Computed values

r2SCAN predicts that a Zn atom (bonded to 6 O; to 5 O without the defect; 2.33 Å from the defect) at interstitial H (charge -1; as a hydroxyl; nearest metals Zn at 2.3 Å, Zn at 2.4 Å, Zn at 2.6 Å, Ga at 2.8 Å and Ga at 3.5 Å) in amorphous indium gallium zinc oxide with an atomic ratio of In:Ga:Zn = 1:2:1 (remark: such values missed their lab check; a learned potential made the glass; metals trap two of the electrons, and in HSE06 such forms are almost never as stable as charge +1; includes a lasting rearrangement of the glass) has a ⁶⁷Zn quadrupole coupling C_Q (eQV_zz/h) of -16.5 MHz and a η (EFG) of 0.57.

HSE06 on r2SCAN geometries predicts that a Zn atom (bonded to 4 O at 1.97 to 2.09 Å) in amorphous indium gallium zinc oxide with an atomic ratio of In:Ga:Zn = 1:3:6 (quenched, defect-free, sample ID 7) (remark: such values missed their lab check; a learned potential made the glass) has a ⁶⁷Zn quadrupole coupling C_Q (eQV_zz/h) of 23.9 MHz.

r2SCAN predicts that a Zn atom (bonded to 4 O; 3.73 Å from the defect) at an O vacancy (charge 0; the missing O was bonded to 2 In and 2 Zn; nearest metals In at 1.2 Å, Zn at 2.0 Å, In at 2.5 Å, Zn at 2.7 Å and Zn at 3.6 Å) in amorphous In-Zn-O with In:Zn = 1:5 (remark: such values missed their lab check; a learned potential made the glass) has a ⁶⁷Zn quadrupole coupling C_Q (eQV_zz/h) of 14.8 MHz and a η (EFG) of 0.56.

LAK on r2SCAN geometries predicts that a Zn atom (bonded to 4 O and 1 H; to 4 O without the defect; 1.77 Å from the defect) at an O vacancy holding one H (charge -1; as H on metal; the missing O was bonded to 1 Ga and 3 Zn; nearest metals Ga at 1.7 Å, Zn at 1.8 Å, Zn at 2.3 Å, Zn at 2.6 Å and Zn at 3.1 Å) in amorphous Ga-Zn oxide (Ga:Zn = 1:5) (remark: such values missed their lab check; a learned potential made the glass; it may ionize in a larger cell; metals trap two of the electrons, and in HSE06 such forms are almost never as stable as charge +1; the sign means little, as η is near 1) has a ⁶⁷Zn quadrupole coupling C_Q (eQV_zz/h) of -23.9 MHz.